Sr2Cu2MgO2S2 in I4/mmm | OFR2 (remark: doubtful) | orientationally averaged effective hole mass (harmonic average): 0.843 m_0
GePTe3 in R-3, +1.5% biaxial strain in the (0001) plane | vdW-DF3-opt2 | min. optical phonon freq. at Γ (imag. as negative): 46.31 cm^-1
La2PtSi3 in Pmm2 | r²SCAN+SOC | cell volume per atom: 22.0 Å³ per atom
Ta3Al2Si4 in C2 | DFT (PBEsol) (remark: without LO-TO splitting) | highest optical phonon frequency at Γ: 398 cm^-1
CsLiGeF6 in P312, +1.5% biaxial strain in the (0001) plane | hybrid DFT (HSE06) | calculated direct band gap: 8.491 eV | ΔE vs. the undeformed cell: 1.192 meV atom⁻¹ | mean biaxial stress (tension positive): 0.725 GPa
LuScN2 in C2/m | hybrid DFT (HSE06) | ΔH_f: -1.96 eV/atom
Mg3Hg2ZnS6 in P3m1 | DFT (PBEsol) | Debye temperature from elastic constants: 239.5 K
TlInCl2F4 in C2/m | PET-MAD-S 1.6 (machine-learned potential) | min. optical phonon freq. at Γ (imag. as negative): 51.21 cm^-1
B2AsN in P-4m2, +1% biaxial strain in the (001) plane | hybrid DFT (HSE06) | calculated direct band gap: 0.680 eV | ΔE vs. the undeformed cell: 2.726 meV atom⁻¹ | mean biaxial stress (tension positive): 4.542 GPa
Mg2Nb2O7 in C2/m | CAM-B3LYP | calculated bandgap energy: 8.19 eV
Hf2Ir2BiSb in P-4m2 | B3PW91 | calculated direct band gap: 1.167 eV
Ag2GeTe3 in Cmc21 | PET-OMat-S (machine-learned potential) | cell volume per atom: 32.3 Å³ per atom